Q: What does HSE06 on r2SCAN+rVV10 geometries give for Al-doped polar orthorhombic ZrO2 (Pca2₁) with Al on 12.5% of cation sites and charge-compensating vacancies on 3.12% of O sites (film orientation (111), 0% biaxial strain, Zr28Al4O62 simulation cell, one quasi-random structure) (remark: not checked against measurements; the polar phase is strongly distorted)?
A: The computed band gap (counting any defect levels) is 5.35 eV.

Q: What does HSE06 on r2SCAN+rVV10 geometries give for Zn-doped polar orthorhombic Hf0.5Zr0.5O2 (Pca2₁) with Zn on 3.12% of cation sites and charge-compensating vacancies on 1.56% of O sites (film orientation (111), biaxial strain -2%, one Zr16Hf15ZnO63 SQS, switching path: uniform, polar ↔ spacer layer swap)?
A: The computed band gap (at the transition state) is 5.35 eV.

Q: What does HSE06 on r2SCAN+rVV10 geometries give for Ca/W co-doped orthorhombic Pbcn HfO2 with 3.12% Ca and 3.12% W on the cation sites (0 GPa, Hf30CaWO64 quasirandom supercell, single configuration) (remark: not checked against measurements)?
A: The computed band gap (counting any defect levels) is 4.47 eV.

Q: What does r²SCAN give for rock salt Al0.67Sc0.33N with As on 8.33% of the anion sites (0 GPa, Al32Sc16N44As4 quasirandom supercell, single configuration) (remark: the same calculation in HSE06 missed its lab check)?
A: The computed band gap (counting any defect levels) is 0.62 eV.

Q: What does HSE06 on r2SCAN+rVV10 geometries give for wurtzite Zn0.67Mg0.33O with Al on 8.33% of the cation sites and compensating vacancies on 4.17% of the cation sites (stress-free, one quasi-random Zn26Mg16Al4O48 cell, uniform polarization reversal through the layered hexagonal structure)?
A: The computed band gap (at the transition state) is 3.16 eV.

Q: What does HSE06 on r2SCAN+rVV10 geometries give for layered hexagonal (held flat) ZnO with Na on 8.33% of the cation sites and Y on 8.33% of the cation sites (stress-free, one quasi-random Zn40Na4Y4O48 cell) (remark: this method missed its lab check)?
A: The computed band gap (counting any defect levels) is 2.62 eV.

Task: estimate the HSE06 on r2SCAN+rVV10 geometries result for wurtzite ZnO doped with 25% Be on the cation sites ((0001)-oriented film at +1% epitaxial strain, biaxial, one Zn36Be12O48 special quasirandom structure, uniform switching through the hexagonal layered (h-BN-type) phase).
Answer: computed band gap (at the transition state) 3.52 eV

Task: estimate the HSE06 on r2SCAN+rVV10 geometries result for AlN (wurtzite), Sr content 8.33% and Ti content 8.33% of cation sites (0 GPa, Al40Sr4Ti4N48 quasirandom supercell, single configuration) (remark: this method missed its lab check).
Answer: computed band gap (counting any defect levels) 2.83 eV

Q: What does DD-PBE0 on r2SCAN+rVV10 geometries give for a perovskite (BaTiO3)_8 cell with 1 O missing and In occupying 2 of the Ti positions (minimum-energy configuration among those examined, symmetry P1, at zero applied stress) (remark: not checked against measurements)?
A: The computed band gap is 4.25 eV.

Q: What does DFT-LDA give for Ca-Sn co-doped h-BN-like GaN (25% Ca, 25% Sn of cation sites), constrained to be planar (0 GPa, Ga24Ca12Sn12N48 quasirandom supercell, single configuration) (remark: the same calculation in HSE06 missed its lab check)?
A: The computed band gap (counting any defect levels) is 0.08 eV.

Q: What does HSE06 on r2SCAN+rVV10 geometries give for polar orthorhombic (Pca21) HfO2 with Sc on 6.25% of the cation sites and H on 3.12% of the anion sites (zero stress, one Hf30Sc2O62H2 SQS supercell, best unconstrained minimum-energy path found for switching 32 f.u.)?
A: The computed band gap (at the transition state) is 5.77 eV.

Task: estimate the r²SCAN result for Zn-Hf co-doped h-BN-like Al0.75Sc0.25N (8.33% Zn, 8.33% Hf of cation sites), constrained to be planar (0 GPa, Al28Sc12Hf4Zn4N48 quasirandom supercell, single configuration) (remark: the same calculation in HSE06 missed its lab check).
Answer: computed band gap (counting any defect levels) 1.72 eV